Crystal  Space group  Case  Method  Result
tetragonal sulphuryl fluoride (SO2F2)  P41212  -  r²SCAN+rVV10  DFT (r2SCAN+rVV10) work of adhesion to the silver (001) surface 0.21 J/m2; interface energy with Ag(001) (r2SCAN+rVV10) 1.17 J/m2; r2SCAN+rVV10 wetting ratio with Ag(001) 0.08
LiTa3O8  C2/c  partner: Ag(001), face: (0 1 0)  r²SCAN+rVV10  DFT (r2SCAN+rVV10) work of adhesion to the silver (001) surface 0.51 J/m2; r2SCAN+rVV10 wetting ratio with Ag(001) 0.20; interface energy with Ag(001) (r2SCAN+rVV10) 2.22 J/m2
Mg2InSbO6  R3  -  r²SCAN+rVV10  DFT (r2SCAN+rVV10) work of adhesion to the silver (001) surface 1.52 J/m2
cubic Ca3SbI3  I4132  -  r²SCAN+rVV10  DFT (r2SCAN+rVV10) work of adhesion to the silver (001) surface 0.75 J/m2; interface energy with Ag(001) (r2SCAN+rVV10) 0.88 J/m2; r2SCAN+rVV10 wetting ratio with Ag(001) 0.30
monoclinic Sr3Al2P4  C2/c  -  r²SCAN+rVV10  DFT (r2SCAN+rVV10) work of adhesion to the silver (001) surface 1.03 J/m2; interface energy with Ag(001) (r2SCAN+rVV10) 0.93 J/m2; r2SCAN+rVV10 wetting ratio with Ag(001) 0.41
Rb2HfS3  Pnma  -  r²SCAN+rVV10  DFT (r2SCAN+rVV10) work of adhesion to the silver (001) surface 0.51 J/m2; interface energy with Ag(001) (r2SCAN+rVV10) 1.11 J/m2; r2SCAN+rVV10 wetting ratio with Ag(001) 0.20
glaserite-type tripotassium sodium diselenate  P-3m1  -  r²SCAN+rVV10  DFT (r2SCAN+rVV10) work of adhesion to the silver (001) surface 0.44 J/m2; interface energy with Ag(001) (r2SCAN+rVV10) 1.29 J/m2; r2SCAN+rVV10 wetting ratio with Ag(001) 0.17
monoclinic Cs2Mg3H8  C2/m  -  r²SCAN+rVV10  DFT (r2SCAN+rVV10) work of adhesion to the silver (001) surface 0.52 J/m2; interface energy with Ag(001) (r2SCAN+rVV10) 1.02 J/m2; r2SCAN+rVV10 wetting ratio with Ag(001) 0.20
PbFCl-type lanthanum fluoride sulfide  -  -  r²SCAN+rVV10  DFT (r2SCAN+rVV10) work of adhesion to the silver (001) surface 0.91 J/m2; interface energy with Ag(001) (r2SCAN+rVV10) 1.12 J/m2; r2SCAN+rVV10 wetting ratio with Ag(001) 0.35